r2SCAN+rVV10//rev-vdW-DF2 run on reaction CH₂C(a) → CHC(a) + H(a) on IrSi(011), Si termination, b < a < c axis convention (remark: the same calculation in rev-vdW-DF2 missed its lab check) finished: E_a from the adsorbed reactant = 1.23 eV
rev-vdW-DF2 run on the reaction CH3NC(CH3)NCH2* → CH3NC(CH3)NCH* + H* on Al/Ni-terminated NiAl(110) (remark: this method missed its lab check) finished: E_a from the adsorbed reactant = 0.69 eV, saddle-point energy with respect to the gaseous reactant = -1.71 eV